At the DFT-r2SCAN level, manganese at the aluminum position in ordered In0.25Al0.75P [P-43m] (alloy with ordered site occupancies) shows a net atomic charge of Mn from Bader analysis, defect charge state +1 of 0.99 e, a net atomic charge of Mn from Bader analysis, defect charge state 0 of 1.03 e and a net atomic charge of Mn from Bader analysis, defect charge state -1 of 1.02 e.